{"compound": "Ti5Mn3Co2", "space_group": "R-3m", "system": "double counting: fixed, bands: pbesol, kelvin: 600", "method": "PBEsol+DMFT at 600 K with a fixed double counting", "DMFT magnetic-ion character of the band-edge states (lesser of the two edge values, 0 if there is no gap or a broad band defines it) [%]": 0.00}